We ran RPBE//rev-vdW-DF2 on cyclo[CH(SiH2)CHCHCHCH](ads) → cyclo[CH(SiH)CHCHCHCH](ads) + H(ads) on the mixed Ru/Si-terminated (110) surface of CsCl-structured RuSi (remark: not checked against measurements) and found that its ΔE_rxn (species adsorbed separately) is 0.19 eV. We ran rev-vdW-DF2 on the reaction acac* + HCOOH* → Hacac* + HCOO* on Ir(211) (Hacac: acetylacetone (enol), acac: acetylacetonate) (remark: not checked against measurements) and found that its ΔE_rxn (species adsorbed separately) is -0.61 eV. We ran optB88-vdW//rev-vdW-DF2 on the surface reaction PO(ads) → O(ads) + P(ads) on Al/Ir-terminated IrAl(110) (remark: not checked against measurements) and found that its ΔE_rxn (species adsorbed separately) is -0.01 eV. When release of N,N'-dimethylacetamidinate from adsorbed Al(Me-amd)Cl2 as Me-amd*, leaving AlCl2*, on Al/Ni-terminated NiAl(110) (Me-amd: N,N'-dimethylacetamidinate) is calculated with RPBE//rev-vdW-DF2 (remark: this method puts whole depositions too far uphill), the ΔE_rxn (species adsorbed separately) is 0.18 eV. We ran rev-vdW-DF2 on breakdown of COOH already adsorbed on Al-terminated θ-CuAl2(001) into co-products CO* and OH* (remark: not checked against measurements) and found that its ΔE_rxn (species adsorbed separately) is -0.69 eV. When the reaction O-H* + HfCp(NMe2)3 → O-Hf(C5H5)(NMe2)2* + HNMe2 (HfCp(NMe2)3 = (cyclopentadienyl)tris(dimethylamido)hafnium) at a full inhibitor layer of bis(dimethylamino)dimethylsilane (bound by SiMe2(NMe2)2 + H* → SiC4H12N* + C2H7N; 2.1 per nm²) on amorphous SiO2 with 4.1 OH per nm² (1.45 nm² cell) is calculated with r2SCAN+rVV10 (remark: not checked against measurements; includes a rearrangement of the surface; one patch of a glass that a learned potential made; the slab has a lower form), the adsorbed-product state energy with respect to the isolated reactants is -1.00 eV and the ΔE_rxn (separated reactants → separated products) is -0.55 eV. We ran optB88-vdW//rev-vdW-DF2 on the reaction MoOCl4* + SiH3* → MoOCl3* + SiH3Cl* on Mo(321) (remark: this method puts whole depositions too far uphill) and found that its ΔE_rxn (species adsorbed separately) is 0.16 eV. We ran RPBE//rev-vdW-DF2 on *CH3CH2NHCH3 → *CH3NHCH2CH2 + *H over Ni(111) (remark: not checked against measurements) and found that its ΔE_rxn (species adsorbed separately) is 0.34 eV.